According to vdW-DF-cx, RbCuMnS2 (I-4m2) has an electron band mass of 0.92 m₀. According to rev-vdW-DF2, Co₁₀MnCa (P6/mmm) (lattice parameters set to CaTiCo₁₀ values) has a DOS near EF (about ±0.4 eV) of 1.332 states/eV per atom, a spin polarization near EF of -67.44 % and a largest atomic spin magnetic moment of 3.756 μB. At the PBEsol level, Zn₃Hg₃S₅Se (P3m1) shows a volume per atom of 22.7 Å³/atom. At the PBEsol level, MgGeNAs (P3m1) shows a mh* (harmonic average over directions) of 0.184 m₀, a Voigt–Reuss–Hill shear modulus of 34.08 GPa, a Hill Young's modulus EH of 88.12 GPa, a C11 of 156.8 GPa and a C12 of 47.07 GPa. According to AM05, ordered Cd₀.₅Zn₀.₅S (P3m1) (+2.4% equibiaxial strain in (0001), other strain components zero) has a calculated minimum vertical band gap of 1.282 eV. At the PBEsol level, Mg3As2 (Pn-3m) (+2.4% biaxial strain in the (001) plane, other dimensions held) shows a lowest ω_opt(Γ) (< 0 if imaginary) of -42.62 1/cm. According to PBEsol, Sr₂OI₂ (Cmmm) (remark: doubtful) has a mh* (harmonic average over directions) of 0.518 m₀. According to PBE, Al₃Ni₂Y (P6/mmm) ((112̄0) biaxial strain, ε = -1.5%) (remark: doubtful: the average over energy may be far from the value at the Fermi level itself, and can even change the other way) has a DOS near EF (about ±0.4 eV) of 0.478 states/eV per atom.